Computed values

At the LDA level, tetragonal AlAuS2 (space group P42/m) shows a lowest optical phonon at the zone centre (negative if imaginary) of 48.14 cm⁻¹.
At the HSE06 level, cubic WV4Zr (space group F-43m) shows a volume of 15.0 Å³/atom.
At the PBEsol level, rhombohedral InAg2NaCl6 (space group R3) shows a volume of 23.7 Å³/atom.
At the PET-OMat-S (machine-learned potential) level, tetragonal B7N4As3 (space group I-4m2) shows an elastic constant C44 of 161.8 GPa, a Poisson's ratio (Hill average) of 0.218, a Vickers hardness (empirical estimate) of 22.86 GPa, a longitudinal speed of sound in a polycrystal of 9.447 km/s, a transverse speed of sound in a polycrystal of 5.673 km/s and an elastic Debye temperature of 898.6 K.
According to r²SCAN, orthorhombic Ga4PAs2Sb (space group Pmm2) has a bulk modulus of 69 GPa.
According to PET-MAD-S 1.6 (machine-learned potential), triclinic AlTlCu2S3Se (space group P1) has a volume of 21.0 Å³/atom.
As measured, unstrained FeCo (Pm-3m) has a saturation moment per atom of 2.4 μB (nearly complete atomic order). At the r²SCAN level, B2 FeCo (-3% biaxial strain in the (111) plane) shows a magnetic moment of 2.38 μB/atom.
At the PBEsol level, triclinic Ta4BiIn3O16 (space group P1) shows an electron effective mass of 1.33 m_e.
At the PBEsol level, rhombohedral LaCsSe2 (space group R-3m) shows a hole mass (harmonic mean over directions) of 0.606 m_e, a shear modulus (Hill average) of 18.94 GPa, a Young's modulus (Hill average) of 48.04 GPa, an elastic constant C11 of 62.11 GPa and an elastic constant C12 of 19.48 GPa.
According to PET-OMAD-S (machine-learned potential), tetragonal Zn5S2Te3 (space group I-4m2) has a lowest optical phonon at the zone centre (negative if imaginary) of 43.73 cm⁻¹, a mean lattice thermal conductivity at 300 K of 7.882 W/(m K), a lattice thermal conductivity across the c axis at 300 K of 9.193 W/(m K) and a mean lattice thermal conductivity at 300 K with a single isotope of each element of 8.099 W/(m K).
According to PBEsol, monoclinic Al4AgCuCo4 (space group Pm) has an energy of mixing from Co2AgAl2 and Co2CuAl2 in the R3m structure of 1.570 meV/atom, a Poisson's ratio (Hill average) of 0.338, a longitudinal speed of sound in a polycrystal of 5.635 km/s, a transverse speed of sound in a polycrystal of 2.790 km/s and an elastic Debye temperature of 401.4 K.
According to MACE-MPA-0 (machine-learned potential), orthorhombic nickel monogermanide (space group Pnma) (-2% biaxial strain in the (001) plane) (remark: without LO-TO splitting) has a highest zone-center phonon of 266 cm-1.
According to r²SCAN, trigonal V5Hf (space group P-3m1) has a resistivity times mean free path, ρλ (along c) of 7.529 10⁻¹⁶ Ω m².
At the HSE06 level, CaCdBi (space group I4/mmm) shows a calculated band gap of 0.00 eV.
At the r²SCAN level, rhombohedral sodium manganese trichloride (space group R-3) (-1.5% biaxial strain in the (11-20) plane) shows a magnetic moment of 1.00 μB/atom.
According to r2SCAN+SOC, rhombohedral AlGa4N2P3 (space group R3m) has a formation energy of -0.38 eV/atom.
According to mBEEF, SnSi3 (space group Imm2) (+0.8% uniaxial strain along [001]) has a volume of 23.3 Å³/atom.
At the DD-RSH-CAM level, MgLu2SnO6 (space group R-3) shows a calculated band gap of 6.97 eV.
According to HSE06, tetragonal GaFe2CrC (space group P4/mmm) has a calculated band gap of 0.00 eV.
According to r²SCAN, monoclinic CuCoLaLi (space group C2) has a lattice constant a of 3.773 Å, a lattice constant b of 10.80 Å, a lattice constant c of 3.703 Å, a density of 5.907 g/cm³, a mean distance to the nearest neighbour of 2.555 Å and a mean distance from Li to its 7 nearest neighbours of 2.821 Å.
According to LDA, orthorhombic iodine(III) fluoride (space group Cmc21) (remark: doubtful) has a calculated band gap of 1.38 eV.
According to r2SCAN+D3(BJ), trigonal Na2CaS2 (space group P-3m1) has an electron effective mass of 0.31 m_e.
At the r²SCAN level, NiAs-type scandium monotelluride (space group P63/mmc) (+1.5% uniaxial strain along [11-20]) (remark: without LO-TO splitting) shows a highest zone-center phonon of 210 cm-1.
At the PBEsol level, orthorhombic AlMoTi2 (space group Ama2) shows a density of states within about 0.2 eV of the Fermi level of 1.417 states/eV per atom, a shear modulus (Hill average) of 37.23 GPa, a Young's modulus (Hill average) of 103.2 GPa, a Poisson's ratio (Hill average) of 0.386, a longitudinal speed of sound in a polycrystal of 5.872 km/s and a transverse speed of sound in a polycrystal of 2.529 km/s.